{"compound": "gaseous Ni(MeCp)2", "method": "ωB97M-V//PBE0-D3(BJ)", "spin-state splitting E_BS-singlet − E_triplet [kJ/mol]": 42.9}
{"compound": "gaseous NiCl2(PH3)", "method": "ωB97M(2)//PBE0-D3(BJ)", "remark": "a ground state's spin is unsure", "spin-state splitting E_BS-singlet − E_triplet [kJ/mol]": -11.2}
{"compound": "gaseous CrBr4", "method": "PBE0-D3(BJ)", "spin-state splitting E_BS-singlet − E_triplet [kJ/mol]": 58.9}
{"compound": "gaseous NiCl2(thf)", "system": "thf: tetrahydrofuran", "method": "ωB97M(2)//PBE0-D3(BJ)", "spin-state splitting E_BS-singlet − E_triplet [kJ/mol]": 46.1}
{"compound": "gaseous NbBr3", "method": "ωB97M-V//PBE0-D3(BJ)", "spin-state splitting E_BS-singlet − E_triplet [kJ/mol]": 19.2}
{"compound": "gaseous TiI2", "method": "r2SCAN-D4//PBE0-D3(BJ)", "spin-state splitting E_BS-singlet − E_triplet [kJ/mol]": 46.2}
{"compound": "gaseous NiHF", "method": "r2SCAN-D4//PBE0-D3(BJ)", "spin-state splitting E_BS-singlet − E_triplet [kJ/mol]": 57.4}
{"compound": "gaseous [WF5]2", "method": "ωB97M-V//PBE0-D3(BJ)", "remark": "a ground state's spin is unsure", "spin-state splitting E_BS-singlet − E_triplet [kJ/mol]": 0.7}
{"compound": "gaseous TiMe2", "method": "ωB97M(2)//PBE0-D3(BJ)", "spin-state splitting E_BS-singlet − E_triplet [kJ/mol]": 33.2}
{"compound": "gaseous [V(SH)4]2", "method": "PBE0-D3(BJ)", "remark": "a ground state's spin is unsure", "spin-state splitting E_BS-singlet − E_triplet [kJ/mol]": 0.9}
{"compound": "gaseous [V(OMe)4]2", "method": "r2SCAN-D4//PBE0-D3(BJ)", "remark": "a ground state's spin is unsure", "spin-state splitting E_BS-singlet − E_triplet [kJ/mol]": 0.5}
{"compound": "gaseous [WI5]2", "method": "PBE0-D3(BJ)", "remark": "a ground state's spin is unsure", "spin-state splitting E_BS-singlet − E_triplet [kJ/mol]": 0.8}
{"compound": "gaseous MoHCl3(NCMe)2", "system": "NCMe: acetonitrile", "method": "r2SCAN-D4//PBE0-D3(BJ)", "spin-state splitting E_BS-singlet − E_triplet [kJ/mol]": 34.3}
{"compound": "gaseous IrF", "method": "PBE0-D3(BJ)", "remark": "spin-orbit coupling is treated only roughly", "spin-state splitting E_BS-singlet − E_triplet [kJ/mol]": 28.7}
{"compound": "gaseous [V(SMe)4]2", "method": "PBE0-D3(BJ)", "remark": "a ground state's spin is unsure", "spin-state splitting E_BS-singlet − E_triplet [kJ/mol]": 0.9}
{"compound": "gaseous [VF4]2", "method": "PBE0-D3(BJ)", "remark": "a ground state's spin is unsure", "spin-state splitting E_BS-singlet − E_triplet [kJ/mol]": 0.2}
{"compound": "gaseous IrCl", "method": "r2SCAN-D4//PBE0-D3(BJ)", "remark": "spin-orbit coupling is treated only roughly", "spin-state splitting E_BS-singlet − E_triplet [kJ/mol]": 35.3}
{"compound": "gaseous [WBr5]2", "method": "ωB97M(2)//PBE0-D3(BJ)", "remark": "a ground state's spin is unsure", "spin-state splitting E_BS-singlet − E_triplet [kJ/mol]": 0.8}
{"compound": "gaseous Ru(iPr-fmd)2", "system": "iPr-fmd: N,N'-diisopropylformamidinato", "method": "PBE0-D3(BJ)", "spin-state splitting E_BS-singlet − E_triplet [kJ/mol]": 28.1}
{"compound": "gaseous [W(OH)5]2", "method": "ωB97M-V//PBE0-D3(BJ)", "remark": "a ground state's spin is unsure", "spin-state splitting E_BS-singlet − E_triplet [kJ/mol]": 0.1}
{"compound": "gaseous WHCl3", "method": "ωB97M-V//PBE0-D3(BJ)", "spin-state splitting E_BS-singlet − E_triplet [kJ/mol]": 34.2}
{"compound": "gaseous Ni(hfac)2", "system": "hfac: hexafluoroacetylacetonato", "method": "ωB97M-V//PBE0-D3(BJ)", "remark": "a ground state's spin is unsure", "spin-state splitting E_BS-singlet − E_triplet [kJ/mol]": 1.9}
{"compound": "gaseous RuHF5", "method": "r2SCAN-D4//PBE0-D3(BJ)", "remark": "a species has a lower, rearranged form", "spin-state splitting E_BS-singlet − E_triplet [kJ/mol]": 30.6}
{"compound": "gaseous IrHF2", "method": "r2SCAN-D4//PBE0-D3(BJ)", "spin-state splitting E_BS-singlet − E_triplet [kJ/mol]": 28.5}